amorphous InGaZnO₄ (a-InGaZnO₄), In atom (neighbours O at 2.06, 2.09, 2.13, 2.18 and 2.27 Å; nearest metal Ga at 2.95 Å; 5.28 Å from the defect) at an O vacancy holding one H (charge 0; as H on metal; the missing O was bonded to 2 In and 1 Zn; nearest metals In at 1.9 Å, In at 2.2 Å, Zn at 2.4 Å, Ga at 3.4 Å and Ga at 3.6 Å) by LAK on r2SCAN geometries (remark: not checked against measurements; a learned potential made the glass; it may ionize in a larger cell; the isotropic part lacks core polarization; this form is never the stable one in HSE06) → isotropic hyperfine parameter a for In-115 82.0 MHz, ¹¹⁵In A-tensor principal value (smallest by absolute value) 80.0 MHz, middle eigenvalue of the In-115 hyperfine matrix (ordered by magnitude) 81.0 MHz, ¹¹⁵In hyperfine coupling tensor principal component (largest in magnitude) 85.0 MHz